Calculated properties

Mo at the symmetric [1-100] tilt grain boundary with (11-24) boundary plane in hcp Ru, A = 0.65 nm² per solute by r2SCAN meta-GGA (remark: this method missed its lab check) => lowest segregation energy, referenced to a substitutional site in bulk Ru (negative values favour segregation) -0.16 eV